Simulation summary

Crystal  Method  Remark  Bader charge of Nb for the defect in charge state 0 [e]  Nearest-neighbor P–W distance in charge state 0 [angstrom]  Bader charge of P for the defect in charge state 0 [e]  Total spin moment, charge state -1 [Bohr magnetons]  Nearest-neighbor Nb–S distance in charge state -1 [angstrom]  Bader charge of Nb for the defect in charge state -1 [e]
W-site Nb next to a S-site P in an unsupported 2H-WS2 monolayer  HSE06  such sites, shapes and spins missed their lab check  1.66  2.36  -0.57  1  2.44  1.63